monoclinic ordered Ga₀.₁₂₅Al₀.₈₇₅N (Cm), interstitial Li atom, alloy with ordered site occupancies by r²SCAN → nearest-neighbour Li–N distance, charge state +1 1.93 Å